{"formula": "ordered Ge0.75Si0.25", "sg": "Cm, monoclinic", "xc": "PET-OMat-S (machine-learned potential)", "Debye temperature derived from elastic moduli [K]": 378.1}
{"formula": "AgCu2Sn", "sg": "Amm2, orthorhombic", "xc": "GGA-PBEsol", "volume per atom [Å3/atom]": 15.4}
{"formula": "Ti4AlC2Sn", "sg": "P-6m2, hexagonal", "xc": "GGA-PBEsol", "lattice parameter a [Å]": 3.090, "cell length c [Å]": 13.63, "crystallographic density Dx [g/cm³]": 5.321, "average nearest-neighbour interatomic distance [Å]": 2.305, "shortest Sn–neighbor distance in the first coordination shell [Å]": 2.934, "maximum distance from Sn to its first-shell neighbors [Å]": 3.090}
{"formula": "MgSnO2", "sg": "P4mm, tetragonal", "case": "at a pressure of 4 GPa", "xc": "PBE+D3(BJ)", "remark": "doubtful", "electron band mass [m_0]": 0.58}
{"formula": "ordered Mg0.5Cd0.5Te", "sg": "P3m1, trigonal", "case": "-0.75% biaxial strain parallel to (0001)", "xc": "GGA-PBEsol", "out-of-plane strain normal to (0001) [%]": 0.639}
{"formula": "Pb2TiSnO6", "sg": "Pmm2, orthorhombic", "case": "at a pressure of 6 GPa", "xc": "GGA-PBEsol", "volume per atom [Å3/atom]": 12.6}
{"formula": "Pb2V2O7", "sg": "Imma, orthorhombic", "xc": "PBE+U", "net magnetic moment μ [μ_B/atom]": 0.00}
{"formula": "Mg4CuSe5", "sg": "I4/mmm", "xc": "SevenNet-0 (machine-learned potential)", "formation energy [eV/atom]": -0.94}
{"formula": "2H-WSSe", "case": "+2% biaxial (0001) strain at constant perpendicular cell length", "xc": "r2SCAN+D3(BJ)", "energy relative to the unstrained structure [meV/atom]": 12.59, "average in-plane stress (tensile positive) [GPa]": 5.166}
{"formula": "GdYTe2", "sg": "P-6m2, hexagonal", "case": "-1.2% biaxial strain parallel to (11-20)", "xc": "GGA-PBEsol", "lattice parameter a [Å]": 4.035, "cell length c [Å]": 7.960, "crystallographic density Dx [g/cm³]": 7.332, "average nearest-neighbour interatomic distance [Å]": 3.062, "shortest Te–neighbor distance in the first coordination shell [Å]": 3.055, "maximum distance from Te to its first-shell neighbors [Å]": 3.091}
{"formula": "LiBaAs", "sg": "P-6m2, hexagonal", "case": "+2.4% biaxial strain parallel to (0001)", "xc": "GGA-PBEsol", "remark": "without LO-TO splitting", "highest-frequency Γ mode without LO–TO splitting [1/cm]": 327}
{"formula": "CsPbCl3", "sg": "R3m, rhombohedral", "case": "+1% biaxial strain parallel to (0001)", "xc": "SevenNet-l3i5 (machine-learned potential)", "remark": "doubtful; without LO-TO splitting", "highest-frequency Γ mode without LO–TO splitting [1/cm]": 110}